crystal & space group & case & theory & result \\
\hline
(11$\bar{2}$0)-oriented trigonal In$_3$NPSb surface & P3m1 & thickness t = 4.0 Å & r2SCAN & calculated band gap 1.67 eV \\
monoclinic WReS$_3$Te & P2$_1$/m & - & LDA & density of electronic states g(E) within roughly 0.4 eV on either side of the Fermi level 0.381 states/eV per atom \\